Ga dangling bond back-bonded to three As atoms near the Al2O3/In0.5Ga0.5As(110) interface, 1.2 Å into the In0.5Ga0.5As from interface 1, the upper (110) face of In0.5Ga0.5As against Al2O3, total charge 0, reaction: Ga-H + H2O → Ga-OH + H2 by HSE06 hybrid DFT (remark: one path at one site in one model; the products have a lower arrangement; not checked against measurements) => reverse activation energy 0.85 eV, reaction energy 0.02 eV
Si dangling bond back-bonded to three Si atoms near the Al2O3/Si(001) interface, 0.9 Å into the Si from interface 1, the upper (001) face of Si against Al2O3, total charge 0, reaction: Si-H → bare Si + H on a nearby anion by HISS (remark: one path at one site in one model; the atom ends bonded to another, not bare; the same calculation in HSE06 missed its lab check) => reverse activation energy 0.78 eV, reaction energy 0.07 eV
oxygen vacancy near the a-ZrO2/a-Al2O3 interface, 1.9 Å into the amorphous Al2O3 from interface 1, total charge +2, reaction: H in the O vacancy + H on a nearby anion → the vacancy + H2 by r2SCAN meta-GGA (remark: one path at one site in one model; an end point may not be fully relaxed; the products have a lower arrangement; not checked against measurements) => reverse activation energy 0.08 eV
HfF4(100), ligand transfer F* + AlCl(CH3)2 → CH3* + AlFCl(CH3), which hands CH3 to a top Hf atom (originally bonded to 6 F; already with 2 CH3 in place of as many F), in-plane supercell area: 1.52 nm2 by RPBE//r²SCAN+rVV10 (remark: r2SCAN+rVV10 missed its lab check on barriers; a lower path may exist; other bonds change too; the barrier may be largely the molecule's release from another site) => reverse activation energy from the adsorbed products 1.13 eV
clean GaAs(111)B-(2×2) surface, reaction SiH4(g) → SiH3* + H* (dissociative adsorption) at two atoms of one trimer (bare As and bare As), 1.66 nm² simulation cell by RPBE//r²SCAN+rVV10 (remark: r2SCAN+rVV10 missed its lab check on barriers; a lower path may exist; other bonds change too) => reverse activation energy 0.34 eV
O vacancy near the interface of SiO2 on polar 4H-SiC surfaces, 3.1 Å into the amorphous SiO2 from interface 1, the Si face, (0001), of 4H-SiC against SiO2, total charge 0, reaction: Si-Si + a free H atom → Si• + H-Si, or a bridge of H by r2SCAN meta-GGA (remark: one path at one site in one model; not checked against measurements) => reverse activation energy 1.95 eV
a Ge dangling bond (backed by three Ge) near the interface of SiO2 on Ge(001), 0.7 Å into the Ge from interface 1, total charge 0, reaction: Ge• + NH3 → Ge-NH2 + H by r²SCAN+rVV10 (remark: one path at one site in one model; the released atom ends up bonded, not free; the bonds that change differ from those named; the end differs between HSE06 and r2SCAN; not checked against measurements) => reverse activation energy 0.92 eV
β-Si3N4(0001) with NH2 and NH coverages of 6.0 and 6.0 nm⁻², etch step (*N)SiF3 + SF4(g) → *N(SF3) + SiF4(g) (SF4 breaking the last Si-N back bond; once the site has reacted with 2 HF; the site also has a dative bond), lateral cell size: 1.50 nm² by rev-vdW-DF2//r²SCAN+rVV10 (remark: r2SCAN+rVV10 missed its lab check on barriers; a higher saddle may lie on the way; other bonds change too; the reference surface relaxed to a lower form; the saddle covers only a later part of the step; the saddle covers only part of the step) => reverse barrier height (from an intermediate state) 1.09 eV
bare 2×1-reconstructed diamond(100) with symmetric dimers, etch step NF3(g) → F (on 1 C) + NF2 (near the surface, with no covalent bond to it) (NF3 breaking its N-F bond), lateral cell size: 1.01 nm² by RPBE//r²SCAN+rVV10 (remark: not checked against measurements; a structure isn't fully relaxed; its electronic state is in doubt; r2SCAN+rVV10's magnetism here may be an artefact) => reverse activation energy 1.91 eV
near-interfacial oxygen vacancy in the Al2O3/Al0.25Ga0.75N(0001) system, 1.1 Å into the amorphous Al2O3 from interface 1, the Ga face, (0001), of Al0.25Ga0.75N against Al2O3, total charge 0, reaction: the O vacancy + H2 → 2 H on its cations by r²SCAN+rVV10 (remark: one path at one site in one model; a doubtful saddle; no saddle lies above both ends; not checked against measurements) => reverse activation energy 2.13 eV
bare GaN(10-10) surface, reaction WF6 → WF5* + F* (dissociative adsorption), 0.99 nm² simulation cell by r²SCAN+rVV10 (remark: this method missed its lab check on barriers; a higher saddle may lie on the way; the saddle covers only a later part of the step; the saddle covers only part of the step) => reverse activation energy 0.05 eV
InF3(01-12), ligand transfer F* + SiCl4 → Cl* + SiFCl3, which hands Cl to a top In atom (originally bonded to 6 F; already with 2 Cl in place of as many F), in-plane supercell area: 1.17 nm2 by r²SCAN+rVV10 (remark: this method missed its lab check on barriers; a higher saddle may lie on the way; other bonds change too; the saddle covers only a later part of the step; the saddle covers only part of the step) => reverse activation energy from the adsorbed products 1.82 eV
bare (10-10) surface of AlN, etch step CF3I(g) → CF2 (on 1 Al) + F (on 1 Al) + I (on 1 Al), where the CF2 is held only through its F, with no bond from its C to the surface (CF3I breaking its C-I bond), lateral cell size: 0.93 nm² by RPBE//r²SCAN+rVV10 (remark: not checked against measurements; a far lower form of the product probably exists) => reverse activation energy 0.73 eV
non-crystalline SiO2 with 4.1 F atoms per square nanometre, etch step (*O)SiF3 + CF3(g) → *O• + SiF3(CF3)(g) (CF3• breaking the last Si-O back bond, from the Si side; once the site has reacted with 2 HF), Si site, starting bonds (Å): F 1.56, F 1.57, F 1.57, O 1.60, cell 1.45 nm² by HSE06-D3(BJ)//r²SCAN+rVV10 (remark: this method missed its lab check on barriers; a lower path may exist; one patch of a glass that a learned potential made; one site of one small amorphous model; other bonds change too; semilocal DFT tends to lower or remove radicals' barriers; the surface is metastable, as it has a lower form) => reverse activation energy from the adsorbed products 0.73 eV, effective activation energy Ea,eff (largest uphill climb from any state to a later one, desorption included) 3.38 eV
chlorine-passivated germanium (001) surface with 2×1 periodicity, reaction AsH3(g) + Cl* → AsH2* + HCl(g) (exchange with a surface group; the two bonds swap partners) at a surface Ge atom, 2.56 nm² simulation cell by ωB97M-V//r²SCAN+rVV10 (remark: not checked against measurements; a higher saddle may lie on the way; the saddle covers only a later part of the step; the saddle covers only part of the step) => reverse activation energy from the adsorbed products 0.80 eV
Si0.5Ge0.5(100)(2×1) with two Cl per dimer (one on each atom), etch step (*Ge)GeCl3 + H(g) → *Ge• + GeHCl3(g) (H• breaking the last Ge-Ge back bond; once the site has reacted with 2 Cl2), at a site with one Ge that starts bonded to Cl at 2.17, Cl at 2.17, Cl at 2.19 and Ge at 2.57 Å, whose 2.57 Å bond breaks, 1.22 nm² cell by r²SCAN+rVV10 (remark: this method missed its lab check on barriers; a lower path may exist; includes the strain of a crowded layer; may include the relief of strain in an etched pit; one random arrangement of the alloy; semilocal DFT tends to lower or remove radicals' barriers) => reverse activation energy relative to the adsorbed products 3.42 eV
Ge dangling bond back-bonded to three O atoms near the GeO2/Ge(001) interface, 3.7 Å into the amorphous GeO2 from interface 2, total charge 0, reaction: Ge-H + HCl → Ge-Cl + H2 by HSE06 hybrid DFT (remark: one path at one site in one model; not checked against measurements) => reverse activation energy 2.05 eV
hydroxylated wurtzite ZnO(0001), with 5.6 bridging OH per nm², reaction O-SnMe3* + H2O → O-SnMe2(OH)* + CH4 (co-reactant's ligand exchange; following O-H* + SnMe4 → O-SnMe3* + CH4; the grafted Sn is bonded to one O of the surface), 1.08 nm² cell by RPBE//r²SCAN+rVV10 (remark: r2SCAN+rVV10 missed its lab check on barriers; a higher saddle may lie on the way; the barrier may be largely the molecule's release from another site; the polar slab has an unscreened field; the saddle covers only a later part of the step; the saddle covers only part of the step) => reverse activation energy from the adsorbed products 1.74 eV
clean AlAs(001) in its c(4×4)-β reconstruction, reaction SiH4(g) → SiH3* + H* (dissociative adsorption) at the two atoms of one dimer (bare As and bare As), middle dimer of its block, 1.28 nm² cell by RPBE//r²SCAN+rVV10 (remark: r2SCAN+rVV10 missed its lab check on barriers; other bonds change too) => reverse activation energy 0.57 eV
an O dangling bond (backed by two Hf) near the interface of amorphous HfO2 on monolayer MoS2, 1.2 Å into the amorphous HfO2 from interface 1, total charge 0, reaction: O-H → bare O + H on a nearby anion by HISS (remark: one path at one site in one model; the products have a lower arrangement; not checked against measurements) => reverse activation energy 0.32 eV, reaction energy 0.65 eV
regular Al-O bond near the interface of Al2O3 on Ge(001), 0.9 Å into the amorphous Al2O3 from interface 1, the upper (001) face of Ge against Al2O3, total charge 0, reaction: Al-O + HF → Al-F + H-O by HSE06 hybrid DFT (remark: one path at one site in one model; a route with other bond changes is lower; the end is hardly a minimum; not checked against measurements) => reverse activation energy 0.02 eV
hydroxylated rutile SnO2(110) with terminal OH at 4.7 nm⁻² and bridging OH at 4.7 nm⁻², reaction O-H* + Sn(iPr)(NMe2)3 → O-Sn(iPr)(NMe2)2* + HNMe2 (first ligand exchange), 1.29 nm² simulation cell by RPBE//r²SCAN+rVV10 (remark: r2SCAN+rVV10 missed its lab check on barriers; a barrierless path may exist; a lower path may exist; other bonds change too; sensitive to the slab's thickness) => reverse activation energy from the adsorbed products 0.36 eV, maximum uphill energy along the full pathway through desorption, from any state to any later one 0.67 eV
bare InAs(110) surface, etch step *InCl + Cl2(g) → *InCl-Cl + Cl (on 1 As), where Cl is shared with In (Cl2 splitting its Cl-Cl bond; once the site has reacted with 1 Cl2), in-plane supercell area: 1.57 nm2 by RPBE//r²SCAN+rVV10 (remark: not checked against measurements; a barrierless path may exist; a higher saddle may lie on the way; a lower path may exist; the saddle covers only a later part of the step; the saddle covers only part of the step) => reverse activation energy 0.24 eV
Ga dangling bond back-bonded to three N atoms near the interface of SiO2 on the polar faces of GaN, 0.7 Å into the GaN from interface 1, the Ga face, (0001), of GaN against SiO2, total charge 0, reaction: among the atoms of Ga-H + HF, a step that breaks Ga-O and F-H and forms Ga-F and H-H by r2SCAN meta-GGA (remark: one path at one site in one model; a more direct path may be much lower; the H2 is bound to the site; an end point may not be fully relaxed; the top is that of the reactants' approach, before the bond breaks; more than one step, with one saddle converged; the path dips below its end; not checked against measurements) => reverse activation energy 0.95 eV
trivalent silicon defect bonded to three oxygen atoms near the SiO2/Si(001) interface in model 2, 2.6 Å into the amorphous SiO2 from interface 1, total charge +1, reaction: Si-H → bare Si + H on a nearby anion by r2SCAN meta-GGA (remark: one path at one site in one model; the products have a lower arrangement; the same calculation in HSE06 missed its lab check) => reverse activation energy 0.42 eV
CaF2(111), ligand transfer F* + HBr → Br* + HF, which hands Br to a top Ca atom (originally bonded to 7 F), in-plane supercell area: 1.52 nm2 by RPBE//r²SCAN+rVV10 (remark: r2SCAN+rVV10 missed its lab check on barriers; a barrierless path may exist; a higher saddle may lie on the way; the saddle covers only a later part of the step; the saddle covers only part of the step) => reverse activation energy from the adsorbed products 0.27 eV
an O dangling bond (backed by one Hf) near the interface of amorphous HfO2 on monolayer WS2, 1.4 Å into the amorphous HfO2 from interface 1, total charge 0, reaction: O-H → bare O + H on a nearby anion by r²SCAN+rVV10 (remark: one path at one site in one model; the end is hardly a minimum; not checked against measurements) => reverse activation energy 0.01 eV, reaction energy 0.68 eV
a Ge dangling bond (backed by two Si and one Ge) near the interface of SiO2 on relaxed Si0.75Ge0.25(001), 0.9 Å into the Si0.75Ge0.25 from interface 1, total charge 0, reaction: Ge• + HF → Ge-F + H by RPBE (remark: one path at one site in one model; the released atom ends up bonded, not free; the products have a lower arrangement; not checked against measurements) => reverse activation energy 0.73 eV, reaction energy 0.51 eV
an N vacancy near the interface of Si3N4 on the polar faces of Al0.25Ga0.75N, 5.8 Å into the Al0.25Ga0.75N from interface 2, the N face, (000-1), of Al0.25Ga0.75N against Si3N4, total charge +2, reaction: H in the N vacancy → the vacancy + H on a nearby anion by HISS (remark: one path at one site in one model; the products have a lower arrangement; not checked against measurements) => reverse activation energy 0.85 eV, reaction energy 1.65 eV
an O vacancy near the interface of HfO2/SiO2 on Si0.75Ge0.25(001) strained to Si, 0.7 Å into the amorphous SiO2 from interface 1, the upper (001) face of Si0.75Ge0.25 against SiO2, total charge 0, reaction: Si-Si + HF → Si-F + H-Si by HISS (remark: one path at one site in one model; the products have a lower arrangement; not checked against measurements) => reverse activation energy 3.08 eV, reaction energy -1.72 eV
Ta2O5 (amorphous, OH surface density 4.7/nm²), etch step *Ta + *OH + HBr(g) → *Ta-Br + H2O(g) (HBr turning OH into H2O), initial-state d(Ta–O) = 1.86, 1.90, 1.93, 1.97, 2.16, 2.17 Å, 1.27 nm² surface cell by HSE06-D3(BJ)//r²SCAN+rVV10 (remark: not checked against measurements; a barrierless path may exist; a higher saddle may lie on the way; one patch of a glass that a learned potential made; the saddle covers only a later part of the step; the saddle covers only part of the step; the surface is metastable, as it has a lower form) => reverse activation energy relative to the adsorbed products 0.13 eV
three-coordinated Si defect (2 × Si, 1 × O neighbors) near the interface of Si(001) with HfO2, 0.4 Å into the Si from interface 1, the upper (001) face of Si against HfO2, total charge 0, reaction: Si-H + H2O → Si-OH + H2 by r2SCAN meta-GGA (remark: one path at one site in one model; more than one step, with one saddle converged; not checked against measurements) => reverse activation energy 2.08 eV